{"formula": "reaction [InF(H2O)5]²⁺(aq) + F⁻(aq) ⇌ [InF2(H2O)4]⁺(aq) + H2O", "xc": "r2SCAN-D4/SMD//B3LYP-D4 with no outer waters", "remark": "the same calculation in ωB97M-V/SMD missed its lab check; the method's mean absolute error on like measurements is 8.8 log units; a structure keeps a stray imaginary mode", "log10 of the complex formation constant at 25 °C": 19.5}
{"formula": "aqueous equilibrium [Zn(SO4)(H2O)5] + SO4²⁻ ⇌ [Zn(SO4)2(H2O)4]²⁻ + H2O", "case": "ligand, in any protonation state: sulfate", "xc": "r2SCAN-D4/SMD//B3LYP-D4 with no outer waters", "remark": "the same calculation in ωB97M-V/SMD missed its lab check; the method's mean absolute error on like measurements is 8.8 log units", "log10 of the complex formation constant at 25 °C": 8.3}
{"formula": "aqueous ligand substitution [CoCl3(H2O)3] + Cl⁻ → [CoCl4(H2O)2]⁻ + H2O", "xc": "ωB97M-V/C-PCM//B3LYP-D4 with no outer waters", "remark": "the same calculation in ωB97M-V/SMD missed its lab check; a closed shell was kept, though an open one is lower; a structure keeps a stray imaginary mode", "log10 of the complex formation constant at 25 °C": 3.0}
{"formula": "addition of one C5H7O2⁻ ligand to [Cu(H2O)4]⁺ in water to form neutral [Cu(C5H7O2)(H2O)] with loss of 3 H2O", "case": "ligand, in any protonation state: acetylacetonate", "xc": "PBE0-D3(BJ)/SMD//B3LYP-D4 with 12 explicit outer waters", "remark": "the same calculation in ωB97M-V/SMD missed its lab check; the method's mean absolute error on like measurements is 2.2 log units", "log10 of the complex formation constant at 25 °C": 7.5}
{"formula": "the aqueous equilibrium [Cd(H2O)7]²⁺ + C2H4O7P2⁴⁻ ⇌ [Cd(C2H4O7P2)(H2O)4]²⁻ + 3 H2O", "case": "ligand, in any protonation state: 1-hydroxyethane-1,1-diphosphonate", "xc": "PBE0-D3(BJ)/SMD//B3LYP-D4 with no outer waters", "remark": "the same calculation in ωB97M-V/SMD missed its lab check; the method's mean absolute error on like measurements is 8.8 log units", "log10 of the complex formation constant at 25 °C": 29.2}
{"formula": "aqueous equilibrium [Mn(H2O)6]²⁺ + C2H4O7P2⁴⁻ ⇌ [Mn(C2H4O7P2)(H2O)4]²⁻ + 2 H2O", "case": "ligand, in any protonation state: 1-hydroxyethane-1,1-diphosphonate", "xc": "r2SCAN-D4/SMD//B3LYP-D4 with 12 explicit outer waters", "remark": "the same calculation in ωB97M-V/SMD missed its lab check; the method's mean absolute error on like measurements is 1.9 log units", "log10 of the complex formation constant at 25 °C": 15.4}
{"formula": "the aqueous equilibrium [Ti(H2O)6]³⁺ + NH3 ⇌ [Ti(NH3)(H2O)5]³⁺ + H2O", "xc": "LC-ωPBE-D3(BJ)/SMD//B3LYP-D4 with no outer waters", "remark": "the same calculation in ωB97M-V/SMD missed its lab check; the method's mean absolute error on like measurements is 8.8 log units", "log10 of the complex formation constant at 25 °C": 5.3}
{"formula": "formation of [In(NH3)4(H2O)2]³⁺ from [In(NH3)3(H2O)3]³⁺ and NH3 in water with loss of H2O", "xc": "PBE0-D3(BJ)/SMD//B3LYP-D4 with no outer waters", "remark": "the same calculation in ωB97M-V/SMD missed its lab check; the method's mean absolute error on like measurements is 8.8 log units", "log10 of the complex formation constant at 25 °C": 7.0}
{"formula": "the aqueous equilibrium [Ru(H2O)6]³⁺ + CHN4⁻ ⇌ [Ru(CH2N4)(OH)(H2O)4]²⁺ + H2O", "case": "ligand, in any protonation state: tetrazolate", "xc": "r2SCAN-D4/SMD//B3LYP-D4 with no outer waters", "remark": "the same calculation in ωB97M-V/SMD missed its lab check; the method's mean absolute error on like measurements is 8.8 log units", "log10 of the complex formation constant at 25 °C": 23.8}
{"formula": "ligand exchange [Hg(H2O)6]²⁺ + C3H3N2⁻ ⇄ [Hg(C3H4N2)(OH)(H2O)]⁺ + 4 H2O in aqueous medium", "case": "ligand, in any protonation state: imidazole", "xc": "ωB97M-V/C-PCM//B3LYP-D4 with no outer waters", "remark": "the same calculation in ωB97M-V/SMD missed its lab check", "log10 of the complex formation constant at 25 °C": 32.2}
{"formula": "reaction [Ga(H2O)6]³⁺ + C6H4NO2⁻ ⇌ [Ga(C6H4NO2)(H2O)4]²⁺ + 2 H2O in aqueous solution", "case": "ligand, in any protonation state: picolinate", "xc": "PBE0-D3(BJ)/SMD//B3LYP-D4 with 12 explicit outer waters", "remark": "the same calculation in ωB97M-V/SMD missed its lab check; the method's mean absolute error on like measurements is 2.2 log units", "log10 of the complex formation constant at 25 °C": 7.9}
{"formula": "reaction [InCl(H2O)5]²⁺(aq) + Cl⁻(aq) ⇌ [InCl2(H2O)4]⁺(aq) + H2O", "xc": "ωB97M-V/C-PCM//B3LYP-D4 with no outer waters", "remark": "the same calculation in ωB97M-V/SMD missed its lab check", "log10 of the complex formation constant at 25 °C": 13.7}
{"formula": "the aqueous equilibrium [In(H2O)6]³⁺ + HS⁻ ⇌ [In(HS)(H2O)5]²⁺ + H2O", "case": "ligand, in any protonation state: sulfide", "xc": "r2SCAN-D4/SMD//B3LYP-D4 with 12 explicit outer waters", "remark": "the same calculation in ωB97M-V/SMD missed its lab check; the method's mean absolute error on like measurements is 1.9 log units", "log10 of the complex formation constant at 25 °C": 9.4}
{"formula": "conversion of [Pd(H2O)4]²⁺ to dissolved [Pd(C3H2O4)(H2O)2] in water with uptake of one C3H2O4²⁻ and loss of 2 H2O", "case": "ligand, in any protonation state: malonate", "xc": "r2SCAN-D4/SMD//B3LYP-D4 with 12 explicit outer waters", "remark": "the same calculation in ωB97M-V/SMD missed its lab check; the method's mean absolute error on like measurements is 1.9 log units; a structure keeps a stray imaginary mode", "log10 of the complex formation constant at 25 °C": 10.6}
{"formula": "[Co(H2O)6]²⁺(aq) + N2H4(aq) ⇌ [Co(N2H4)(H2O)5]²⁺(aq) + H2O", "case": "ligand, in any protonation state: hydrazine", "xc": "ωB97M-V/SMD//B3LYP-D4 with 12 explicit outer waters", "remark": "this method missed its lab check; the method's mean absolute error on like measurements is 1.8 log units", "log10 of the complex formation constant at 25 °C": 2.9, "standard-state reaction Gibbs free energy (25 °C) [kJ mol⁻¹]": -16.4}
{"formula": "the aqueous equilibrium [Ga(H2O)6]³⁺ + C3H3NS ⇌ [Ga(C3H3NS)(H2O)5]³⁺ + H2O", "case": "ligand, in any protonation state: thiazole", "xc": "ωB97M-V/SMD//B3LYP-D4 with 12 explicit outer waters", "remark": "this method missed its lab check; the method's mean absolute error on like measurements is 1.8 log units", "log10 of the complex formation constant at 25 °C": 6.1, "standard-state reaction Gibbs free energy (25 °C) [kJ mol⁻¹]": -34.6}
{"formula": "reaction [Mo(H2O)6]³⁺ + H2PO4⁻ ⇌ [Mo(H2PO4)(H2O)5]²⁺ + H2O in aqueous solution", "case": "ligand, in any protonation state: phosphate", "xc": "ωB97M-V/SMD//B3LYP-D4 with 12 explicit outer waters", "remark": "this method missed its lab check; the method's mean absolute error on like measurements is 1.8 log units", "log10 of the complex formation constant at 25 °C": 3.7, "standard-state reaction Gibbs free energy (25 °C) [kJ mol⁻¹]": -21.3}
{"formula": "ligand substitution [Co(H2O)6]³⁺ + HPO4²⁻ → [Co(HPO4)(H2O)5]⁺ + H2O in water", "case": "ligand, in any protonation state: phosphate", "xc": "ωB97M-V/C-PCM//B3LYP-D4 with no outer waters", "remark": "the same calculation in ωB97M-V/SMD missed its lab check", "log10 of the complex formation constant at 25 °C": 44.1}
{"formula": "formation of [In(NH3)5(H2O)]³⁺ from [In(NH3)4(H2O)2]³⁺ and NH3 in water with loss of H2O", "xc": "PBE0-D3(BJ)/SMD//B3LYP-D4 with no outer waters", "remark": "the same calculation in ωB97M-V/SMD missed its lab check; the method's mean absolute error on like measurements is 8.8 log units", "log10 of the complex formation constant at 25 °C": 4.7}
{"formula": "complexation equilibrium [Ni(H2O)6]²⁺ + CHO2⁻ ⇌ [Ni(CHO2)(H2O)5]⁺ + H2O in water", "case": "ligand, in any protonation state: formate", "xc": "ωB97M-V/SMD//B3LYP-D4 with no outer waters", "remark": "this method missed its lab check; the method's mean absolute error on like measurements is 8.1 log units", "log10 of the complex formation constant at 25 °C": 7.1, "standard-state reaction Gibbs free energy (25 °C) [kJ mol⁻¹]": -40.6}
{"formula": "the aqueous equilibrium [Mg(H2O)6]²⁺ + SO4²⁻ ⇌ [Mg(SO4)(H2O)5] + H2O", "case": "ligand, in any protonation state: sulfate", "xc": "r2SCAN-D4/SMD//B3LYP-D4 with no outer waters", "remark": "the same calculation in ωB97M-V/SMD missed its lab check; the method's mean absolute error on like measurements is 8.8 log units", "log10 of the complex formation constant at 25 °C": 9.6}
{"formula": "aqueous equilibrium [Cu(NH3)3]⁺ + NH3 ⇌ [Cu(NH3)4]⁺", "xc": "LC-ωPBE-D3(BJ)/SMD//B3LYP-D4 with no outer waters", "remark": "the same calculation in ωB97M-V/SMD missed its lab check; the method's mean absolute error on like measurements is 8.8 log units", "log10 of the complex formation constant at 25 °C": -1.4}
{"formula": "[Ni(H2O)6]²⁺(aq) + C3H4N2(aq) ⇌ [Ni(C3H4N2)(H2O)5]²⁺(aq) + H2O", "case": "ligand, in any protonation state: imidazole", "xc": "ωB97M-V/SMD//B3LYP-D4 with 12 explicit outer waters", "remark": "this method missed its lab check; the method's mean absolute error on like measurements is 1.8 log units", "log10 of the complex formation constant at 25 °C": 5.4, "standard-state reaction Gibbs free energy (25 °C) [kJ mol⁻¹]": -30.5}
{"formula": "[Mn(H2O)6]²⁺(aq) + C3H4N2(aq) ⇌ [Mn(C3H4N2)(H2O)5]²⁺(aq) + H2O", "case": "ligand, in any protonation state: pyrazole", "xc": "r2SCAN-D4/SMD//B3LYP-D4 with 12 explicit outer waters", "remark": "the same calculation in ωB97M-V/SMD missed its lab check; the method's mean absolute error on like measurements is 1.9 log units", "log10 of the complex formation constant at 25 °C": 2.8}